First-principles data

Task: estimate the r2SCAN+rVV10 result for YCI (C2/m, monoclinic).
Answer: DOS within ~0.2 eV of EF 0.296 states/eV per atom

Task: estimate the DFT-PBE result for a NbGe2(001) slab (I4/mmm, tetragonal) (d_slab = 4.2 Å).
Answer: DOS within ~0.2 eV of EF 0.688 states/eV per atom

Q: What does WC give for NbMo2 (Fmmm, orthorhombic)?
A: The DOS within ~0.2 eV of EF is 0.536 states/eV per atom and the average band velocity magnitude at EF is 7.838 10⁵ m/s.

Q: What does DFT (LDA) give for the (001) surface of CoCu2 (I4/mmm) (5.5 Å film)?
A: The DOS within ~0.2 eV of EF is 0.951 states/eV per atom, the spin polarization P close to the Fermi level is -56.80 % and the largest local spin magnetic moment μ_spin is 1.432 μB.

Task: estimate the revPBE+D3(BJ) result for Si2CGe (R3m).
Answer: DOS within ~0.2 eV of EF 0.076 states/eV per atom

Task: estimate the DFT-PBEsol result for a BaSi(100) slab (Cmcm, orthorhombic) (d_slab = 12.3 Å).
Answer: DOS within ~0.2 eV of EF 0.674 states/eV per atom

Q: What does SCAN give for hcp Cu (P63/mmc)?
A: The DOS within ~0.2 eV of EF is 0.310 states/eV per atom.

Q: What does LDA (VWN) give for a theta-TaN(11-20) slab (d_slab = 10.2 Å)?
A: The DOS within ~0.2 eV of EF is 0.434 states/eV per atom.

Task: estimate the DFT-PBEsol result for a film, in (0001) orientation, of Fe (thickness ≈ 10 Å, Co substituted for the outermost Fe) (remark: doubtful).
Answer: DOS within ~0.2 eV of EF 1.076 states/eV per atom, spin polarization P close to the Fermi level -0.78 % and largest local spin magnetic moment μ_spin 1.472 μB

Q: What does DFT (LDA) give for HfZrTiSe6 (P312, trigonal) (remark: doubtful)?
A: The DOS within ~0.2 eV of EF is 0.191 states/eV per atom.

Task: estimate the DFT-PBE result for ZrGe2 (Cmcm, orthorhombic).
Answer: DOS within ~0.2 eV of EF 0.250 states/eV per atom

Q: What does DFT-PBE give for a body-centered cubic Ta(111) slab (d_slab = 4.8 Å) (remark: doubtful)?
A: The DOS within ~0.2 eV of EF is 0.916 states/eV per atom.

Task: estimate the DFT-PBEsol result for an IrCu2Al3(010) slab (Cmmm, orthorhombic) (d_slab = 18.8 Å).
Answer: DOS within ~0.2 eV of EF 0.319 states/eV per atom

Task: estimate the DFT-r2SCAN result for a film, in (11-20) orientation, of CrNiTe2 (with a thickness of about 8 Å) (remark: doubtful).
Answer: DOS within ~0.2 eV of EF 0.436 states/eV per atom, spin polarization P close to the Fermi level -2.52 % and largest local spin magnetic moment μ_spin 3.460 μB

Q: What does DFT-PBE give for B2 CoTi (Pm-3m, cubic)?
A: The DOS within ~0.2 eV of EF is 0.903 states/eV per atom, the average band velocity magnitude at EF is 3.387 10⁵ m/s, the spin polarization P close to the Fermi level is 40.24 % and the largest local spin magnetic moment μ_spin is 0.966 μB.

Q: What does DFT-PBE give for a Ge4SiC3(11-20) slab (P3m1, trigonal) (d_slab = 6.7 Å)?
A: The DOS within ~0.2 eV of EF is 0.235 states/eV per atom.